Calculated properties

Formula  Symmetry  Case  Theory  Result
AlPtMo3Nb3  Pmm2  -0.75% biaxial strain in the (100) plane  PBEsol  length of lattice vector a 5.034 angstrom; b lattice parameter 5.007 angstrom; lattice constant c 5.006 angstrom; density ρ 10.38 g/cm³; nearest-neighbor distance averaged over all atoms 2.563 angstrom; shortest Nb nearest-neighbour distance 2.482 angstrom
WC-type tantalum(III) nitride  -  +1.2% uniaxial strain along [0001]  PET-OMat-S (machine-learned potential)  lowest q = 0 optical phonon frequency ν_opt (minus sign if imaginary) 493.0 cm^-1
AlAuSe2  P63/mmc  -  PBE  density ρ 6.703 g/cm³; nearest-neighbor distance averaged over all atoms 2.469 angstrom; length of lattice vector a 3.802 angstrom; lattice constant c 15.11 angstrom; ⟨dNN⟩ (Se site, 4-fold coordination) 2.539 angstrom
rhombohedral TaBiBa2O6  -  -1% biaxial strain in the (0001) plane  PBEsol  electron effective mass m* 0.47 m_0